First-principles data

formula  symmetry  case  method  remark  reciprocal of the direction-averaged inverse hole effective mass [m_e]
PF<sub>3</sub> (phosphorus trifluoride)  Ama2  at 2 GPa  LDA  doubtful  5.837